Computed values

PBEsol gives a Mg_Ga center (site 2 of 4) in Ga2 In1 N3 (P3m1, #156) (on 1 of 12 sublattice sites) (remark: doubtful: the moment doesn't fit the electron count, so bands are partly filled on this k-mesh) a net spin magnetic moment per cell of 0.596 μB and a maximum spin magnetic moment on a single atom of 0.035 μB.
r²SCAN+rVV10 gives a V_Al^0 center in rhombohedral aluminium trifluoride (32 atoms/cell) a net spin magnetic moment per cell of 3 μB and a maximum spin magnetic moment on a single atom of 0.415 μB.